First-principles data

a-InGaZnO4 (cooling rate 3 K/ps), O atom (bonded to 1 In and 2 Ga; 2.98 Å from the defect) at an O vacancy (charge +2; the missing O was bonded to 1 In, 1 Ga and 2 Zn; nearest metals Zn at 2.1 Å, In at 2.2 Å, Zn at 2.3 Å, Ga at 2.6 Å and Ga at 3.6 Å)
functional: r2SCAN
remark: such values missed their lab check; a learned potential made the glass; includes a lasting rearrangement of the glass
¹⁷O quadrupole coupling constant (C_Q): 5.89 MHz
EFG tensor asymmetry: 0.63